Computed values

r2SCAN+rVV10//rev-vdW-DF2 predicts that the reaction Ni(dmap)2* → Ni(CH3N(CH3)CH2C(CH3)O)(dmap)* + H* on Al/Ni-terminated NiAl(110) precovered with 2.4 CH3 per nm² (1.64 nm² cell, dmap: 1-dimethylamino-2-propoxide) (remark: the same calculation in rev-vdW-DF2 missed its lab check on clean surfaces' barriers; any barrier to entering the layer is left out) has an energy of the transition state relative to the gas-phase reactant of -1.18 eV. rev-vdW-DF2 gives the elementary step MoOCl4* → MoOCl3* + Cl* on tetragonal MoSi2(112) (Si termination) with CH3 pre-adsorbed at 6.5 per nm² (surface cell area 1.24 nm²) (remark: this method missed its lab check on clean surfaces' barriers; the layer has a lower arrangement that the search missed; the barrier may be too high, as the path starts above the reactants' lowest state; the surface itself rearranges; the layer rearranges into a higher form than its reference, and a lower one may exist; may include a further rebuilding of the surface; any barrier to entering the layer is left out) an energy of the transition state relative to the gas-phase reactant of -0.91 eV. optB88-vdW//rev-vdW-DF2 predicts that the reaction Mo(CH2CHCH2)Cp(CO)2* → Mo(CH2CHCH2)(CO)2* + (Cp)* on Mo(321) precovered with 10.8 NH per nm² (surface cell area 1.67 nm²) (remark: the same calculation in rev-vdW-DF2 missed its lab check on clean surfaces' barriers; the path may rise further; only an estimate, as no saddle converged) has an energy of the transition state relative to the gas-phase reactant of 1.02 eV. RPBE//rev-vdW-DF2 gives the reaction Ni(CH2CHCH2)2* → Ni(CH2CHCH2)* + CH2CHCH2* on Ni-terminated δ-Ni2Si(100) (axes b < a < c) precovered with 6.7 CH3 per nm² (surface cell area 1.05 nm²) (remark: the layer rearranges into a higher form than its reference, and a lower one may exist; DFT didn't follow the whole path) an energy of the transition state relative to the gas-phase reactant of 3.05 eV. optB88-vdW//rev-vdW-DF2 predicts that the reaction Ti(N(CH3)2)2Cl2* → Ti(CH3NCH2)(N(CH3)2)Cl2* + H* on Si-terminated C54-TiSi2(111) precovered with 17.6 Ti per nm² (surface cell area 1.36 nm²) (remark: the same calculation in rev-vdW-DF2 missed its lab check on clean surfaces' barriers) has an energy of the transition state relative to the gas-phase reactant of -4.16 eV and an energy of the transition state less that on the clean surface, both relative to the gas of -3.70 eV. RPBE//rev-vdW-DF2 predicts that the elementary step CH3OH* ⟶ CH2OH* + H* on a Ru(0001) surface precovered with 4-isopropyltoluene at 0.6 nm⁻² (1.59 nm² cell, cymene: p-cymene) (remark: any barrier to entering the layer is left out) has an energy of the transition state relative to the gas-phase reactant of 0.87 eV. r2SCAN+rVV10//rev-vdW-DF2 predicts that SiI3N(C(CH3)(NCH3))(CH3)* → SiI2N(C(CH3)(NCH3))(CH3)* + I* over NiSi(010), Ni/Si termination, axes b < a < c (remark: the same calculation in rev-vdW-DF2 missed its lab check) has an energy of the transition state relative to the gas-phase reactant of -2.00 eV. rev-vdW-DF2 predicts that the reaction NbCl5* → NbCl4* + Cl* on Si-terminated NbSi2(10-12) precovered with 6.5 CH3 per nm² (1.53 nm² cell) (remark: this method missed its lab check on clean surfaces' barriers; the surface itself rearranges; the layer rearranges into a higher form than its reference, and a lower one may exist; may include a further rebuilding of the surface; getting through the layer probably has a higher barrier) has an energy of the transition state relative to the gas-phase reactant of 0.07 eV. rev-vdW-DF2 predicts that the reaction Rh(EtCp)(cod)* → Rh(cyclo[CCH2CH2CHCHCH2CH2CH])(EtCp)* + H* on Rh(100) (cod: 1,5-cyclooctadiene) (remark: this method missed its lab check; the path may rise further; only an estimate, as no saddle converged; further bonds break past the saddle) has an energy of the transition state relative to the gas-phase reactant of -1.85 eV. optB88-vdW//rev-vdW-DF2 gives the reaction AlH3(N(CH3)3)* → AlH3* + N(CH3)3* on Al/Sc-terminated Al3Sc(111) precovered with 2.5 Me-amd per nm² (2.03 nm² cell, Me-amd: N,N'-dimethylacetamidinate) (remark: the same calculation in rev-vdW-DF2 missed its lab check on clean surfaces' barriers; the layer rearranges into a higher form than its reference, and a lower one may exist; only an estimate, as no saddle converged) an energy of the transition state relative to the gas-phase reactant of -0.69 eV. rev-vdW-DF2 predicts that CH3CH(CH3)OH(ads) → CH3CH(CH3)O(ads) + H(ads) on MeCp-covered Ir(111) (1.9 MeCp/nm²) (surface cell area 1.61 nm²) (remark: this method missed its lab check on clean surfaces' barriers; any barrier to entering the layer is left out) has an energy of the transition state relative to the gas-phase reactant of -0.05 eV. rev-vdW-DF2 gives the reaction Pt(CH2CHCH2)2* → Pt(CH2CHCH2)* + CH2CHCH2* on Si-terminated PtSi(011) (axes b < a < c) precovered with 5.7 I per nm² (surface cell area 1.58 nm²) (remark: this method missed its lab check on clean surfaces' barriers; the layer rearranges into a higher form than its reference, and a lower one may exist) an energy of the transition state relative to the gas-phase reactant of -0.44 eV and an energy of the transition state less that on the clean surface, both relative to the gas of 2.88 eV. r2SCAN+rVV10//rev-vdW-DF2 gives the reaction SiH3CH3* → SiH2CH3* + H* on Si-terminated IrSi(011) (axes b < a < c) precovered with 5.1 F per nm² (1.57 nm² cell) (remark: the same calculation in rev-vdW-DF2 missed its lab check on clean surfaces' barriers; any barrier to entering the layer is left out) an energy of the transition state relative to the gas-phase reactant of -0.78 eV. r2SCAN+rVV10//rev-vdW-DF2 predicts that the SiH2N(CH3)2–H bond-breaking step SiH3N(CH3)2* → SiH2N(CH3)2* + H* on Si-terminated TaSi2(10-12) with 7.9 CH3 nm⁻² preadsorbed (surface cell area 1.53 nm²) (remark: the same calculation in rev-vdW-DF2 missed its lab check on clean surfaces' barriers; the layer has a lower arrangement that the search missed; the surface itself rearranges) has an energy of the transition state relative to the gas-phase reactant of 0.36 eV. r2SCAN+rVV10//rev-vdW-DF2 gives the reaction Al(CH3)2(Cp)* → Al(CH3)2* + (Cp)* on Al-terminated Ni2Al3(10-11) (remark: the same calculation in rev-vdW-DF2 missed its lab check) an energy of the transition state relative to the gas-phase reactant of -1.80 eV. optB88-vdW//rev-vdW-DF2 gives the elementary step SiH2I2* → SiH2I* + I* on tetragonal WSi2(112) (Si termination) with CO pre-adsorbed at 9.6 per nm² (surface cell area 1.24 nm²) (remark: the same calculation in rev-vdW-DF2 missed its lab check on clean surfaces' barriers; the layer has a lower arrangement that the search missed; the barrier may be too high, as the path starts above the reactants' lowest state; the surface itself rearranges; counts from the reactant's rearranged layer; the top may be too high, as its layer is in a higher form than the reactant's; the search may have missed a lower arrangement of the layer; may include a further rebuilding of the surface; the layer is metastable; only an estimate, as no saddle converged) an energy of the transition state relative to the gas-phase reactant of 1.07 eV. r2SCAN+rVV10//rev-vdW-DF2 predicts that the reaction AlCl* → Al* + Cl* on Al/Rh-terminated RhAl(110) precovered with 5.9 Cl per nm² (1.01 nm² cell) (remark: the same calculation in rev-vdW-DF2 missed its lab check on clean surfaces' barriers; any barrier to entering the layer is left out; only an estimate, as no saddle converged) has an energy of the transition state relative to the gas-phase reactant of -1.22 eV. RPBE//rev-vdW-DF2 predicts that the reaction AlH(CH3)2* → Al(CH3)2* + H* on Al-terminated RuAl(100) precovered with 6.5 CH3 per nm² (1.07 nm² cell) (remark: the barrier may be too high, as the path starts above the reactants' lowest state; the layer rearranges into a higher form than its reference, and a lower one may exist) has an energy of the transition state relative to the gas-phase reactant of 1.89 eV and an energy of the transition state less that on the clean surface, both relative to the gas of 2.17 eV. rev-vdW-DF2 predicts that the reaction Co(tmeda)Cl2* → Co(CH3N(CH2)CH2CH2N(CH3)CH3)Cl2* + H* on Si-terminated CoSi2(111) precovered with 6.1 Co per nm² (1.49 nm² cell, tmeda: tetramethylethylenediamine) (remark: this method missed its lab check on clean surfaces' barriers; the barrier may be too high, as the path starts above the reactants' lowest state) has an energy of the transition state relative to the gas-phase reactant of -1.73 eV. optB88-vdW//rev-vdW-DF2 predicts that the reaction AlH3(N(CH3)3)* → AlH2(N(CH3)3)* + H* on Al-terminated Al3Ti(110) precovered with 17.9 Ti per nm² (surface cell area 1.4 nm²) (remark: the same calculation in rev-vdW-DF2 missed its lab check on clean surfaces' barriers; the surface itself rearranges; the program warned about an electronic state) has an energy of the transition state relative to the gas-phase reactant of -4.14 eV and an energy of the transition state less that on the clean surface, both relative to the gas of -2.87 eV. RPBE//rev-vdW-DF2 predicts that the formation of Al(CH3)2* and H* from AlH(CH3)2* on the Al/Co-terminated CoAl(110) slab with CH3 preadsorbed at a surface density of 6.6 nm⁻² (surface cell area 0.91 nm²) has an energy of the transition state relative to the gas-phase reactant of -0.39 eV and an energy of the transition state less that on the clean surface, both relative to the gas of 1.40 eV. r2SCAN+rVV10//rev-vdW-DF2 gives the reaction SiH3N(CH3)2* → N(CH3)2* + SiH3* on Co/Si-terminated CoSi(100) precovered with 1.9 (Cp) per nm² (1.56 nm² cell) (remark: the same calculation in rev-vdW-DF2 missed its lab check on clean surfaces' barriers; the slab's lower magnetic state isn't used) an energy of the transition state relative to the gas-phase reactant of -0.97 eV. RPBE//rev-vdW-DF2 gives the reaction Ni(dmap)2* → Ni(CH3N(CH3)CH2C(CH3)O)(dmap)* + H* on Ni(111) (dmap: 1-dimethylamino-2-propoxide) an energy of the transition state relative to the gas-phase reactant of 0.85 eV. RPBE//rev-vdW-DF2 gives the reaction Ni(CH2CHCH2)2* → Ni(CH2CHCH2)(CH2CHCH)* + H* on Si-terminated NiSi2(111) precovered with 2.6 N(CH3)2 per nm² (1.15 nm² cell) an energy of the transition state relative to the gas-phase reactant of 1.47 eV and an energy of the transition state less that on the clean surface, both relative to the gas of 1.58 eV. r2SCAN+rVV10//rev-vdW-DF2 predicts that the reaction SiI3OCH3* → SiI2OCH3* + I* on Si-terminated HfSi(210) (axes b < c < a) (remark: the same calculation in rev-vdW-DF2 missed its lab check; it probably has a faster way to split) has an energy of the transition state relative to the gas-phase reactant of -2.49 eV.